Compound; Symmetry; Case; Theory; Remark; Result
Bi₃SbTe₆; R3̄m; oxygen incorporated on the tellurium sublattice, chemically ordered alloy, 6c position with a first shell of 3 Bi at a mean radius of 3.07 Å; r2SCAN+rVV10; -; QTAIM charge of the O atom with the defect in the 0 charge state -1.17 e
clean InP(001)-2×4 with mixed dimers; -; neutral O atom on P's site, 2.77 nm² cell; r2SCAN+rVV10; includes a rearrangement of the surface; net Bader charge on the O atom in the outermost atomic layer -1.25 e